Calculated properties

| formula | space group | functional | mean electron effective mass [electron masses] |
|---|---|---|---|
| strontium zinc fluoride SrZn₂F₆ | C2/m | r²SCAN+D3(BJ)-ATM | 0.55 |